DFT results

Within PBEsol (partly with r²SCAN force constants) + T-matrix and Boltzmann transport, a Pb atom occupying a Zn lattice site in indium gallium zinc oxide (space group No. 160) (ordered approximant, net defect charge +2 e, 1×10²⁶ defects/m³, e-ph scattering omitted) (remark: the same calculation in r2SCAN missed its lab check on dopants that give free carriers; the defect's scattering is probably a little low; the real, disordered material conducts heat much less well) is found to have a lattice thermal conductivity at 300 K (perpendicular to c) of 17.4 W/(m K) and a lattice thermal conductivity at 300 K (along c) of 12.5 W/(m K).

A P atom occupying an Al lattice site in aluminum antimonide (space group No. 216) (charge state +1, 1 unpaired electron, free-carrier scattering neglected) was studied in r²SCAN + T-matrix and Boltzmann transport (remark: this method missed its lab check on dopants that give free carriers; the defect's scattering is probably a little low; leaves out scattering by the defect's spin or reorientation), where its lattice thermal conductivity at 300 K (1e17 defects/cm³) equals 62.6 W/(m K), its lattice thermal conductivity at 300 K (1e18 defects/cm³) equals 61.1 W/(m K), its lattice thermal conductivity at 300 K (1e19 defects/cm³) equals 50.9 W/(m K), its lattice thermal conductivity at 300 K (1e20 defects/cm³) equals 25.1 W/(m K) and its lattice thermal conductivity at 300 K (1e21 defects/cm³) equals 8.08 W/(m K).

Within PBEsol (partly with r²SCAN force constants) + T-matrix and Boltzmann transport, the Si interstitial in cubic boron nitride (defect charge +2, concentration 1e20 cm⁻³, carrier-phonon scattering not included) (remark: the same calculation in r2SCAN missed its lab check on dopants that give free carriers; the defect's scattering is probably a little low; from a small supercell, whose images affect the defect strongly) is found to have a lattice thermal conductivity at 300 K (free paths limited by boundaries to 20 nm) of 48.9 W/(m K), a lattice thermal conductivity at 300 K (free paths limited by boundaries to 100 nm) of 98.6 W/(m K) and a lattice thermal conductivity at 300 K (free paths limited by boundaries to 1000 nm) of 143 W/(m K).

Within r²SCAN + T-matrix and Boltzmann transport, a Zr atom occupying a Ga lattice site in zinc-blende gallium arsenide (electrically neutral, paramagnetic with 1 unpaired e⁻) (remark: this method missed its lab check; leaves out scattering by the defect's spin or reorientation) is found to have a lattice thermal conductivity at 300 K (1e17 defects/cm³) of 41.9 W/(m K), a lattice thermal conductivity at 300 K (1e18 defects/cm³) of 39.2 W/(m K), a lattice thermal conductivity at 300 K (1e19 defects/cm³) of 30.6 W/(m K), a lattice thermal conductivity at 300 K (1e20 defects/cm³) of 16.0 W/(m K) and a lattice thermal conductivity at 300 K (1e21 defects/cm³) of 5.73 W/(m K).

Within r²SCAN + T-matrix and Boltzmann transport, a C atom occupying a Zn lattice site in zinc telluride (space group No. 216) (electrically neutral) (remark: this method missed its lab check) is found to have a lattice thermal conductivity at 300 K (1e17 defects/cm³) of 18.1 W/(m K), a lattice thermal conductivity at 300 K (1e18 defects/cm³) of 17.9 W/(m K), a lattice thermal conductivity at 300 K (1e19 defects/cm³) of 16.4 W/(m K), a lattice thermal conductivity at 300 K (1e20 defects/cm³) of 10.3 W/(m K) and a lattice thermal conductivity at 300 K (1e21 defects/cm³) of 3.68 W/(m K).

Within PBEsol (partly with r²SCAN force constants) + T-matrix and Boltzmann transport, a Rh atom occupying a Ga lattice site in monoclinic gallium oxide (octahedral Ga site, neutral charge state, directionally averaged) (remark: the same calculation in r2SCAN missed its lab check) is found to have a lattice thermal conductivity at 300 K (1e17 defects/cm³) of 17.0 W/(m K), a lattice thermal conductivity at 300 K (1e18 defects/cm³) of 17.0 W/(m K), a lattice thermal conductivity at 300 K (1e19 defects/cm³) of 16.9 W/(m K), a lattice thermal conductivity at 300 K (1e20 defects/cm³) of 16.3 W/(m K) and a lattice thermal conductivity at 300 K (1e21 defects/cm³) of 13.0 W/(m K).

A Na atom occupying a C lattice site in 4H-silicon carbide (space group No. 186) (4H, Na on the C(h) site, off-center (interstitial–vacancy-like), q = +2, 1 unpaired electron, 1×10²⁰ cm⁻³, no free-carrier scattering) was studied in PBEsol (partly with r²SCAN force constants) + T-matrix and Boltzmann transport (remark: the same calculation in r2SCAN missed its lab check on dopants that give free carriers; the defect's scattering is probably a little low; leaves out scattering by the defect's spin or reorientation; may not be converged in the phonon mesh; from a small supercell, whose images affect the defect strongly; rough, as a distortion around the defect is nearly unstable; sensitive to a small gap between the defect's levels), where its lattice thermal conductivity at 300 K (perpendicular to c) equals 134 W/(m K) and its lattice thermal conductivity at 300 K (along c) equals 130 W/(m K).

Within HSE06 (partly with r²SCAN force constants) + T-matrix and Boltzmann transport, Ba on C's site in C (space group Fd-3m) (charge +2, 2 unpaired electrons, no free-carrier scattering) (remark: the same calculation in r2SCAN missed its lab check on dopants that give free carriers; leaves out scattering by the defect's spin or reorientation; from a small supercell, whose images affect the defect strongly) is found to have a lattice thermal conductivity at 300 K (1e17 defects/cm³) of 2570 W/(m K), a lattice thermal conductivity at 300 K (1e18 defects/cm³) of 2330 W/(m K), a lattice thermal conductivity at 300 K (1e19 defects/cm³) of 1450 W/(m K) and a lattice thermal conductivity at 300 K (1e20 defects/cm³) of 407 W/(m K).

Within HSE06 (partly with r²SCAN force constants) + T-matrix and Boltzmann transport, a Hf atom occupying an Al lattice site in alpha-alumina (defect charge -1, conc. 1E20 cm-3, w/o free-carrier scattering, directional avg.) (remark: the same calculation in r2SCAN missed its lab check on dopants that give free carriers; the defect's scattering is probably a little low; may not be converged in the phonon mesh) is found to have a lattice thermal conductivity at 300 K (free paths limited by boundaries to 20 nm) of 9.66 W/(m K), a lattice thermal conductivity at 300 K (free paths limited by boundaries to 100 nm) of 13.8 W/(m K) and a lattice thermal conductivity at 300 K (free paths limited by boundaries to 1000 nm) of 18.7 W/(m K).

A B atom occupying a P lattice site in zinc-blende indium phosphide (space group No. 216) (neutral defect with 2 unpaired electrons, concentration 1 × 10²⁰ cm⁻³) was studied in PBEsol (partly with r²SCAN force constants) + T-matrix and Boltzmann transport (remark: the same calculation in r2SCAN missed its lab check; leaves out scattering by the defect's spin or reorientation; rough, as its electronic state depends on the k-points; sensitive to a small gap between the defect's levels), where its lattice thermal conductivity at 300 K (with only the defect's mass change) equals 48.0 W/(m K) and its lattice thermal conductivity at 300 K (with only the defect's force-constant change) equals 21.2 W/(m K).

Within PBEsol (partly with r²SCAN force constants) + T-matrix and Boltzmann transport, a P atom occupying an O lattice site in monoclinic hafnium oxide (space group No. 14) (threefold-coordinated O site, charge state +1, P relaxed off-site into an interstitial–vacancy-like configuration, free-carrier scattering neglected, defect concentration 1×10²⁰ cm⁻³, lattice parameters a < b < c) (remark: the same calculation in r2SCAN missed its lab check on dopants that give free carriers; the defect's scattering is probably a little low; the host's anharmonic force constants fit less well than usual) is found to have a lattice thermal conductivity at 300 K (along a) of 9.94 W/(m K), a lattice thermal conductivity at 300 K (along b) of 11.1 W/(m K) and a lattice thermal conductivity at 300 K (perpendicular to a and b) of 8.71 W/(m K).

Within r²SCAN + T-matrix and Boltzmann transport, Ni on B's site in zinc-blende BP (space group F-43m) (charge +1, no free-carrier scattering, 1e20 defects/cm³) (remark: this method missed its lab check on dopants that give free carriers; rough, as its electronic state depends on the k-points) is found to have a lattice thermal conductivity at 300 K (with only the defect's mass change) of 196 W/(m K) and a lattice thermal conductivity at 300 K (with only the defect's force-constant change) of 124 W/(m K).

Within r²SCAN + T-matrix and Boltzmann transport, the N interstitial in zinc-blende GeSi (space group No. 216) (ordered approximant, net defect charge +1 e, 1×10²⁶ defects/m³, e-ph scattering omitted) (remark: this method missed its lab check on dopants that give free carriers; rough, as its electronic state depends on the k-points; the real, disordered material conducts heat much less well) is found to have a lattice thermal conductivity at 300 K (free paths limited by boundaries to 20 nm) of 7.77 W/(m K), a lattice thermal conductivity at 300 K (free paths limited by boundaries to 100 nm) of 15.5 W/(m K) and a lattice thermal conductivity at 300 K (free paths limited by boundaries to 1000 nm) of 24.7 W/(m K).

Within HSE06 (partly with r²SCAN force constants) + T-matrix and Boltzmann transport, a Ge atom occupying a Zr lattice site in baddeleyite (zirconia) (uncharged defects at 1E20/cm3, mean over crystal directions) (remark: the same calculation in r2SCAN missed its lab check; the host's anharmonic force constants fit less well than usual) is found to have a lattice thermal conductivity at 300 K (with only the defect's mass change) of 10.6 W/(m K) and a lattice thermal conductivity at 300 K (with only the defect's force-constant change) of 9.10 W/(m K).

Within r²SCAN + T-matrix and Boltzmann transport, V on Mg's site in MgO (space group Fm-3m) (charge +1, 2 unpaired electrons, no free-carrier scattering, 1e20 defects/cm³) (remark: this method missed its lab check on dopants that give free carriers; the defect's scattering is probably a little low; leaves out scattering by the defect's spin or reorientation) is found to have a lattice thermal conductivity at 300 K (with only the defect's force-constant change) of 50.5 W/(m K).

W on Si's site in diamond cubic Si (space group Fd-3m) (charge -1, 1 unpaired electron, no free-carrier scattering) was studied in r²SCAN + T-matrix and Boltzmann transport (remark: this method missed its lab check on dopants that give free carriers; leaves out scattering by the defect's spin or reorientation; sensitive to a small gap between the defect's levels), where its lattice thermal conductivity at 300 K (1e17 defects/cm³) equals 163 W/(m K), its lattice thermal conductivity at 300 K (1e18 defects/cm³) equals 153 W/(m K), its lattice thermal conductivity at 300 K (1e19 defects/cm³) equals 117 W/(m K) and its lattice thermal conductivity at 300 K (1e20 defects/cm³) equals 54.2 W/(m K).

Ca on In's site in bixbyite In2O3 (space group Ia-3) (C2-symmetric In site, charge +1, no free-carrier scattering, 1e20 defects/cm³) was studied in HSE06 (partly with r²SCAN force constants) + T-matrix and Boltzmann transport (remark: the same calculation in r2SCAN missed its lab check on dopants that give free carriers), where its lattice thermal conductivity at 300 K (with only the defect's mass change) equals 12.4 W/(m K).

Sr on Zn's site in wurtzite ZnO (space group P63mc) (neutral, 1e20 defects/cm³, averaged over directions) was studied in r²SCAN + T-matrix and Boltzmann transport (remark: this method missed its lab check), where its lattice thermal conductivity at 300 K (free paths limited by boundaries to 20 nm) equals 9.32 W/(m K), its lattice thermal conductivity at 300 K (free paths limited by boundaries to 100 nm) equals 16.0 W/(m K) and its lattice thermal conductivity at 300 K (free paths limited by boundaries to 1000 nm) equals 22.6 W/(m K).

Within PBEsol (partly with r²SCAN force constants) + T-matrix and Boltzmann transport, a Cr atom occupying an Al lattice site in zinc-blende aluminum phosphide (net charge: +1, unpaired electrons: 2, free-carrier scattering omitted) (remark: the same calculation in r2SCAN missed its lab check on dopants that give free carriers; the defect's scattering is probably a little low; leaves out scattering by the defect's spin or reorientation) is found to have a lattice thermal conductivity at 300 K (1e17 defects/cm³) of 82.6 W/(m K), a lattice thermal conductivity at 300 K (1e18 defects/cm³) of 82.1 W/(m K), a lattice thermal conductivity at 300 K (1e19 defects/cm³) of 78.0 W/(m K), a lattice thermal conductivity at 300 K (1e20 defects/cm³) of 56.5 W/(m K) and a lattice thermal conductivity at 300 K (1e21 defects/cm³) of 25.0 W/(m K).

Within PBEsol (partly with r²SCAN force constants) + T-matrix and Boltzmann transport, a Fe atom occupying a Sn lattice site in cassiterite (tin dioxide) (orientation-averaged, defect charge -1, spin moment 5 μ$_{B}$, concentration 1·10²⁰ cm⁻³, neglecting scattering by free electrons and holes) (remark: the same calculation in r2SCAN missed its lab check on dopants that give free carriers; leaves out scattering by the defect's spin or reorientation) is found to have a lattice thermal conductivity at 300 K (with only the defect's mass change) of 35.0 W/(m K).

Within HSE06 (partly with r²SCAN force constants) + T-matrix and Boltzmann transport, interstitial As in wurtzite GaN (space group P63mc) (charge +3, no free-carrier scattering, 1e20 defects/cm³) (remark: the same calculation in r2SCAN missed its lab check on dopants that give free carriers; the defect's scattering is probably a little low) is found to have a lattice thermal conductivity at 300 K (perpendicular to c) of 89.0 W/(m K) and a lattice thermal conductivity at 300 K (along c) of 76.8 W/(m K).

A H atom occupying a Se lattice site in zinc-blende ZnSe (space group No. 216) (charge state +1, off-center H, free-carrier scattering neglected) was studied in PBEsol (partly with r²SCAN force constants) + T-matrix and Boltzmann transport (remark: the same calculation in r2SCAN missed its lab check on dopants that give free carriers; the defect's scattering is probably a little low), where its lattice thermal conductivity at 300 K (1e17 defects/cm³) equals 18.1 W/(m K), its lattice thermal conductivity at 300 K (1e18 defects/cm³) equals 17.8 W/(m K), its lattice thermal conductivity at 300 K (1e19 defects/cm³) equals 15.7 W/(m K), its lattice thermal conductivity at 300 K (1e20 defects/cm³) equals 9.22 W/(m K) and its lattice thermal conductivity at 300 K (1e21 defects/cm³) equals 3.62 W/(m K).

Within r²SCAN + T-matrix and Boltzmann transport, an Ag atom occupying an Al lattice site in wurtzite aluminum nitride (space group No. 186) (orientation-averaged, defect charge +1, spin moment 3 μ$_{B}$, concentration 1·10²⁰ cm⁻³, neglecting scattering by free electrons and holes) (remark: this method missed its lab check on dopants that give free carriers; the defect's scattering is probably a little low; leaves out scattering by the defect's spin or reorientation) is found to have a lattice thermal conductivity at 300 K (free paths limited by boundaries to 20 nm) of 27.8 W/(m K), a lattice thermal conductivity at 300 K (free paths limited by boundaries to 100 nm) of 55.0 W/(m K) and a lattice thermal conductivity at 300 K (free paths limited by boundaries to 1000 nm) of 82.2 W/(m K).

Within r²SCAN + T-matrix and Boltzmann transport, the O interstitial in wurtzite indium nitride (space group No. 186) (defect charge +1, spin moment 1 μ$_{B}$, n$_{def}$ = 1×10²⁰ cm⁻³, scattering by free carriers excluded, direction-averaged) (remark: this method missed its lab check on dopants that give free carriers; the defect's scattering is probably a little low; leaves out scattering by the defect's spin or reorientation; rough, as an atom is too loosely held to be harmonic) is found to have a lattice thermal conductivity at 300 K (with only the defect's force-constant change, as if it had no mass) of 58.8 W/(m K).